Simulation summary

Compound	Space group	Case	Functional	Remark	Result
amorphous gallium zinc oxide with an atomic Ga:Zn ratio of 1:5	-	O atom (bonded to 1 Ga and 3 Zn; 3.06 Å from the defect) at an O vacancy (charge +2; the missing O was bonded to 4 Zn; nearest metals Zn at 2.1 Å, Zn at 2.3 Å, Zn at 2.3 Å, Zn at 2.4 Å and Zn at 2.9 Å)	HSE06 on r2SCAN geometries	such values missed their lab check; a learned potential made the glass	NQCC C_Q for ¹⁷O 3.91 MHz
gas-phase dissociation GeCl2(OtBu)⁻ → GeCl2 + OtBu⁻	-	-	ωB97M-V//ωB97X-D3(BJ)	not checked against measurements	0 K dissociation energy 3.40 eV
clean TiN(100) surface	-	C atom (in C5H5; bonded to H and 2 C; one of 3 alike) of the adsorbed product of the step RuCp2 → Ru(C5H5)* + C5H5*, 0.86 nm⁻² coverage	PBEsol ΔSCF on r2SCAN+rVV10 geometries	not checked against measurements; the product may have lower forms	work-function-corrected C 1s BE shift (adsorbate-free surface Φ added) relative to C bonded to H, 2 C and Ru in gas-phase Ru(C5H5)2 -2.83 eV
bare Rh(111)	-	N atom (bonded to 2 C and Ta; one of 2 alike) of intact adsorbed Ta(NMe2)5, coverage 1.01 per nm²	r2SCAN ΔSCF on r2SCAN+rVV10 geometries	its lab check passed, but had no case like this; at best metastable, as a reacted form is lower; the hole is probably overscreened in this small cell; a charge-transfer final state, so the main line may lie higher	N 1s BE (vs. EF, one-point calibration to experiment) 397.83 eV
amorphous phase of In-Ga-Zn-O with 1:1:4 cation stoichiometry	-	O atom (bonded to 2 Ga and 1 Zn at 1.83 to 1.96 Å), pristine, quenched model 2	DFT-r2SCAN	such values missed their lab check; a learned potential made the glass	NQCC C_Q for ¹⁷O 4.89 MHz; electric field gradient asymmetry parameter 0.31
Ga2O3 (bulk)	C2/m	etch reaction 1/2 Ga2O3(s) + 3 HCl(g) + 2 pyridine(g) → GaCl3(py)2(g) + 1.5 H2O(g) (py = pyridine)	RPBE//r2SCAN+rVV10	only r2SCAN+rVV10 has a lab check's verdict	net reaction energy per atom removed -2.11 eV
amorphous InGaZnO4 quenched at 3 K/ps	-	Ga atom (bonded to 4 O; 3.78 Å from the defect) at interstitial H (charge -1; as a hydroxyl; nearest metals Ga at 2.3 Å, Ga at 2.5 Å, In at 2.7 Å, In at 2.9 Å and Ga at 2.9 Å)	DFT-r2SCAN	not checked against measurements; a learned potential made the glass; it may ionize in a larger cell; metals trap two of the electrons, and in HSE06 such forms are almost never as stable as charge +1; includes a lasting rearrangement of the glass; without the cell's charged background, about 0.2 eV higher per unit of positive charge; with the core hole its sign may differ	initial-state ΔBE(Ga 1s) vs. the Ga mean in the defect-free film 0.13 eV; Ga 1s BE shift (initial state only, same atom, defective minus pristine) -0.10 eV
Ta_Mo with adjacent adsorbed H in monolayer 2H-MoTe2 without substrate	-	-	DFT-HSE06	the same atoms are lower as another defect; a lower bound, as the guest's own compounds aren't counted; not checked against measurements	charge-neutral defect formation energy for molybdenum-rich growth, with tantalum from the body-centered cubic metal and hydrogen from H2 gas 0.23 eV; charge-neutral defect formation energy for tellurium-rich growth, with tantalum from the body-centered cubic metal and hydrogen from H2 gas -0.77 eV
amorphous phase of In-Ga-Zn-O with 2:1:3 cation stoichiometry	-	In atom (bonded to 5 O; to 6 O without the defect; 2.09 Å from the defect) at an O vacancy (charge +2; the missing O was bonded to 1 In, 1 Ga and 2 Zn; nearest metals Zn at 1.8 Å, In at 2.1 Å, Zn at 2.5 Å, Ga at 2.7 Å and Zn at 3.1 Å)	DFT-r2SCAN	such values missed their lab check, which had only other elements; a learned potential made the glass; includes a lasting rearrangement of the glass	¹¹⁵In C_Q 87 MHz; electric field gradient asymmetry parameter 0.20
bare Mo(110)	-	one impact of a neutral 5 eV F atom, incident along the normal, aimed at a point 0.1 Å from the highest Mo atom, on a line that passes 0.10 Å from Mo at the top and 1.47 Å from Mo 2.1 Å below the top, slab at 0 K, depths below the host's highest atom, negative above it	r2SCAN molecular dynamics	one trajectory, not a mean	depth z of the projectile 1.1 fs into the simulation -3.06 angstrom; depth z of the projectile 8.1 fs into the simulation -2.43 angstrom; depth z of the projectile 14.6 fs into the simulation -1.79 angstrom; depth z of the projectile 21.1 fs into the simulation -1.37 angstrom; depth z of the projectile 26.3 fs into the simulation -1.60 angstrom; depth z of the projectile 34.7 fs into the simulation -2.23 angstrom
layer of surface-bound NH2 on (021)-oriented ZrSi2 with silicon termination (unit cell with c < a < b)	-	simulation cell of 0.92 nm² in the surface plane	r2SCAN+rVV10//rev-vdW-DF2	not checked against measurements	mean energy of formation per adsorbate from NH3(g) and H2(g) at 1.1 per nm² -1.60 eV; mean energy of formation per adsorbate from NH3(g) and H2(g) at 4.4 per nm² -1.09 eV; mean energy of formation per adsorbate from NH3(g) and H2(g) at 6.6 per nm² -0.87 eV
TaSe3 (tantalum triselenide)	#11	after r2SCAN structural relaxation, unit cell with b < a < c	LAK + Boltzmann transport with a constant mean free path	the same calculation in r2SCAN missed its lab check; without dispersion, so weakly bound layers or chains may lie too far apart; its Fermi surface is small, so slight doping could change this greatly; the mean Hall coefficient's sign depends on the scattering that is assumed; so anisotropic that a polycrystal's value can lie far from the mean	ordinary RH at 295 K (low-field limit, directional average, negative if electron-like) 79.4 ×10⁻¹⁰ m³/C
Al (aluminium)	#225	H interstitial, additional low-lying site, H in 6-fold Al coordination, offset by 1.99 Å from the nearest unrelaxed Al position	DFT-r2SCAN	-	Bader charge on H -1.45 e; hydrogen atomic volume V from Bader partitioning 8.6 Å³
a-SiO2 with an areal fluorine density of 4.1×10¹⁴ cm⁻²	-	ligand transfer F* + SiCl4 → Cl* + SiFCl3, which hands Cl to a top Si atom (originally bonded to 3 O and 1 F), lateral cell area of 1.45 nm²	r2SCAN+rVV10	one patch of a glass that a learned potential made	Bader charge of the reacting F atom at the transition state -0.89 e; Bader charge of the reacting Cl atom at the transition state -0.73 e
O adsorbed on clean Ge(100)-p(2×2) with tilted dimers, 1.6 atoms/nm²	-	reaction 1/2 O2(g) → O(surface), lateral cell area of 1.28 nm²	HSE06//r2SCAN+rVV10	r2SCAN+rVV10 missed its lab check on metals; a rebuilt layer, which a real surface needn't reach	average reaction energy from zero to this coverage -2.36 eV; coverage-averaged reaction energy, 0.8 nm⁻² → this coverage -2.45 eV
gas-phase dissociative electron attachment e⁻ + HfI(NMe2)3 → HfI(NMe2)2⁻ + NMe2	-	-	r2SCAN-D4//ωB97X-D3(BJ)	not checked against measurements	Eth (thermochemical, 0 K) 3.67 eV
loss of one Cl atom from adsorbed RuCl(CO) to the Ru(0001) surface, leaving Ru(CO)* and Cl*	-	-	optB88-vdW//rev-vdW-DF2	the same calculation in rev-vdW-DF2 missed its lab check	Ea from the adsorbed reactant 0.38 eV
4H-SiC	P63mc	Be on Si's site, in its lowest form at each charge	DFT-r2SCAN	the spin is unsure; not checked against measurements	lowest principal value of the force dipole tensor at defect charge q = 0 (positive when it dilates the crystal) -3.6 eV; intermediate eigenvalue of the elastic dipole tensor in charge state 0 (positive for lattice expansion) -3.6 eV; highest principal component of the elastic dipole tensor, P_max (charge state 0, positive for expansion of the host) 3.5 eV
thermal ALD of TiAl on Al-terminated γ-TiAl(110) from Ti(N(CH3)2)3Cp, then Al(CH3)3, then H2	-	doses: 10 Pa for 2 s then 100 Pa for 10 s then 100 Pa for 10 s, with 5 s purges	a mean-field microkinetic model on rev-vdW-DF2 (worse than guessing on published processes)	this model missed its lab check; the model has no sink for the precursor's carbon, so any that stays limits growth; no growth of TiAl, with solid TiC favoured; that may be false, as this functional puts deposition too far uphill	net growth per cycle (GPC) of Al at 200 °C 0.00 atoms/nm²; net growth per cycle (GPC) of Ti at 200 °C 0.00 atoms/nm²
the aqueous cleavage of the Si-O bond of SiF3-OSi(OH)3 (a cluster model of SiO2) by F⁻	-	3 further explicit waters, etchant at 1 mol/L, associative path	PBE0-D3(BJ)/SMD//B3LYP-D4	this method missed its lab check; the change with temperature is unreliable	log₁₀(k_TST/s⁻¹) per bond (80 °C, [etchant] = 1 M) 6.2
gaseous Zr(OMe)4(OH2)	-	-	PBE0-D3(BJ)	-	total dipole moment 0.91 D; E_HOMO -7.41 eV; calculated energy difference between the LUMO and the HOMO 7.05 eV; zero-point correction 499.9 kJ/mol; standard molar entropy at 298 K 583 J/(mol K); harmonic wavenumber of the strongest infrared band 1208 1/cm
gas-phase dissociative electron attachment e⁻ + BeMe → Be + CH3⁻	-	-	r2SCAN-D4//ωB97X-D3(BJ)	not checked against measurements	Eth (thermochemical, 0 K) 2.51 eV
gaseous Ru(CO)4(N2)	-	name: tetracarbonyl(dinitrogen)ruthenium	binary-encounter-Bethe (BEB) theory on Hartree-Fock orbitals with an ωB97M-V threshold	not checked against measurements; Hartree-Fock's electronic state may differ from DFT's	electron-impact TICS at 70 eV 17.1 Å²; electron-impact TICS at 100 eV 17.6 Å²; electron-impact TICS at 200 eV 15.1 Å²; electron-impact TICS at 500 eV 9.47 Å²; electron-impact TICS at 1000 eV 5.90 Å²
titanium phosphide (Ti2P)	#189	geometry optimized at the r²SCAN level	PBEsol + Boltzmann transport with a constant mean free path	not checked against measurements	orbital MR (B ⊥ I, Bλ = 100 T nm, three-axis average) 1.7 %; orbital MR (B ⊥ I, Bλ = 1000 T nm, three-axis average) 54 %; longitudinal orbital MR (three-axis average, field × mean free path = 100 T nm) 0.79 %; longitudinal orbital MR (three-axis average, field × mean free path = 1000 T nm) 17 %